First-principles data

Compound  Symmetry  Case  Method  Result  lab value
Hf3S5Te  P31m  -  HSE03  theoretical energy gap 1.30 eV  -
At2 Zn1  I-42d, #122  -  mTASK  hole effective mass (harmonic mean over directions) 0.754 m0  -
Hf5 Se3 Zr1  R3, #146  -  r2SCAN meta-GGA  density of states within about 0.2 eV of the Fermi energy 0.317 states/eV per atom; G_VRH 46.57 GPa; polycrystalline Young's modulus (Hill) 123.7 GPa; elastic stiffness constant C11 160.7 GPa; elastic stiffness constant C12 98.51 GPa; elastic stiffness constant C13 84.10 GPa  -
F4 K2 Mn1  Fmmm, #69  lattice parameters set to Rb2MnF4 values  DFT (PBEsol)  max. atomic spin moment m_s 4.392 μB  unstrained F4 K2 Mn1 (phase not stated): ordered moment 4.54 μB (for Mn, 4.2 K, neutron diffraction)
In1 Pd1  Cmcm, #63  -  DFT (PBEsol)  volume 19.8 A^3/atom  -
Al1 In1 S3  P6_3/mmc, #194  -2% (10-10) biaxial strain  DFT (PBEsol)  electron effective mass m* 0.15 m0  -
Mo1 Os1 Ta2  Fm-3m, #225  -  DFT-LDA  theoretical energy gap 0.00 eV  -
La1 O8 Ru1 Sr3 Zn1  Amm2, #38  +1.6% (100) biaxial strain  HSE06 hybrid DFT  magnetic moment 0.21 μB/atom  -